Computed values

monoclinic HfO2 in P21/c, Mg_Hf–Nb_Hf pair, charge 0, spin 1/2, about C1 symmetry, nucleus: O with 2 Hf at 2.00 to 2.01 Å and 1 Mg at 2.11 Å, 2.72 Å from the atom with the most spin by r2SCAN on HSE06 geometries (remark: this charge is never the stable one; in a test radical the isotropic part was over 25% off the all-electron value) => isotropic hyperfine parameter a for ¹⁷O -11.1 MHz, ¹⁷O dipolar hyperfine coupling T (A∥ = a_iso + 2T) -10.8 MHz